First-principles data

Yttrium at an interstitial site in silicon-I (charge 0, spin 3/2, about Td symmetry, nucleus: Si with 4 Si at 2.33 to 2.35 Å, 4.56 Å from the atom with the most spin, mean of 12 alike) was studied in hybrid DFT (HSE06) (remark: the ground state is unsure; probably depends on the cell's size; the isotropic part lacks core polarization), where its ²⁹Si HFC Axx (principal value of smallest magnitude) equals -7.71 MHz, its ²⁹Si A-tensor principal component of second-largest magnitude equals -7.83 MHz and its silicon-29 hyperfine interaction along the principal axis of strongest coupling equals -7.88 MHz.
The vacancy-vacancy pair (V_Si–V_C) in 4H-silicon carbide (4H polytype, charge 0, spin 1, on the hexagonal site of Si and the quasi-cubic site of C, about Cs symmetry, nucleus: Si with 4 C at 1.83 to 1.90 Å, 1.83 Å from the atom with the most spin, mean of 2 alike) was studied in hybrid DFT (HSE06) (remark: the ground state is unsure; the isotropic part lacks core polarization), where its ²⁹Si HFC Axx (principal value of smallest magnitude) equals 8.88 MHz, its ²⁹Si A-tensor principal component of second-largest magnitude equals 9.72 MHz and its silicon-29 hyperfine interaction along the principal axis of strongest coupling equals 10.3 MHz.